| formula | case | functional | remark | isotropic component of the ¹⁷O hyperfine tensor [MHz] | oxygen-17 principal hyperfine parameter A of smallest magnitude [MHz] | intermediate-magnitude principal component of the oxygen-17 hyperfine interaction [MHz] | largest-magnitude principal component of the oxygen-17 hyperfine interaction [MHz] |
|---|---|---|---|---|---|---|---|
| low-density a-InGaZnO4 model with ρ = 5.53 g·cm⁻³ | O atom (neighbours Zn at 1.91 Å (which has 4 O), Zn at 1.91 Å (4 O), In at 2.06 Å (4 O); H at 2.27 Å; 2.27 Å from the defect) at interstitial H (charge 0; as H on metal; nearest metals Zn at 1.7 Å, In at 2.4 Å, Zn at 2.7 Å, Zn at 3.0 Å and Zn at 3.8 Å) | r2SCAN | a learned potential made the glass; the structure isn't a minimum in HSE06; this form is never the stable one in HSE06 | -46.3 | -27.0 | -28.1 | -84.0 |